PBEsol predicts that MgZn2O3 (space group C2/m) (under uniaxial strain of +1.6% in the [100] direction, other dimensions fixed) has a directional harmonic mean hole mass ⟨1/mh*⟩⁻¹ of 1.225 mₑ, a ΔE vs. the undeformed cell of 2.061 meV per atom and a uniaxial stress (tension positive) of 4.622 GPa.
PBE+D3 gives Li2MgSi2O6 (space group R-3) (at p = 6 GPa) a directional harmonic mean hole mass ⟨1/mh*⟩⁻¹ of 2.237 mₑ.
PBEsol predicts that Cs2BiAsO4 (space group C2) (at the lattice parameters of Cs2BiSbO4) has a directional harmonic mean hole mass ⟨1/mh*⟩⁻¹ of 2.239 mₑ.
PBE gives Ba2HfTiO6 (space group P4/mmm) (at p = 8 GPa) (remark: doubtful) a directional harmonic mean hole mass ⟨1/mh*⟩⁻¹ of 1.227 mₑ.
mBJ predicts that MgZn2Te3 (space group Imm2) (+1% biaxial strain parallel to (001)) has a directional harmonic mean hole mass ⟨1/mh*⟩⁻¹ of 0.380 mₑ.
r2SCAN predicts that GaAl3N4 (space group Pm) (+3.6% shear deformation between [100] and [010]) has a directional harmonic mean hole mass ⟨1/mh*⟩⁻¹ of 0.759 mₑ, a ΔE vs. the undeformed cell of 4.922 meV per atom and a shearing stress of 4.103 GPa.
PW91 predicts that Au2BiAsO8 (space group C2) (+2% uniaxial deformation along [100]) (remark: doubtful) has a directional harmonic mean hole mass ⟨1/mh*⟩⁻¹ of 4.481 mₑ.
PBEsol predicts that Cd3Pb3S5Se (space group P3m1) has a directional harmonic mean hole mass ⟨1/mh*⟩⁻¹ of 1.111 mₑ.
LDA gives NaLiTe (space group P4/nmm) a directional harmonic mean hole mass ⟨1/mh*⟩⁻¹ of 0.433 mₑ, a G_VRH of 16.41 GPa, a Young's modulus (Voigt–Reuss–Hill average) of 41.21 GPa, an elastic constant C11 of 59.65 GPa and an elastic constant C12 of 7.64 GPa.
LDA predicts that YTaBr7Cl (space group P1) (-2.4% biaxial strain parallel to (100)) has a directional harmonic mean hole mass ⟨1/mh*⟩⁻¹ of 1.562 mₑ, a ΔE vs. the undeformed cell of -1.478 meV per atom and a mean biaxial stress (tension positive) of -0.085 GPa.
PBE gives CdSc2S4 (space group I-4) (on the lattice of CdAl2S4) a directional harmonic mean hole mass ⟨1/mh*⟩⁻¹ of 2.044 mₑ.
RPBE gives CsCuO (space group I4/mmm) (remark: doubtful) a directional harmonic mean hole mass ⟨1/mh*⟩⁻¹ of 4.059 mₑ.
PBEsol predicts that Cu2InAlTe4 (space group I-4) has a directional harmonic mean hole mass ⟨1/mh*⟩⁻¹ of 0.143 mₑ.
rSCAN predicts that HO (space group P41212) has a directional harmonic mean hole mass ⟨1/mh*⟩⁻¹ of 5.387 mₑ.
revPBE+D3(BJ) gives anti-Ruddlesden-Popper Sr4P2O (space group I4/mmm) a directional harmonic mean hole mass ⟨1/mh*⟩⁻¹ of 0.653 mₑ.
PBEsol gives GeSi3O8 (space group P3) (-1.6% uniaxial deformation along [0001]) a directional harmonic mean hole mass ⟨1/mh*⟩⁻¹ of 1.877 mₑ, a ΔE vs. the undeformed cell of 2.565 meV per atom and a uniaxial stress (tension positive) of -3.100 GPa.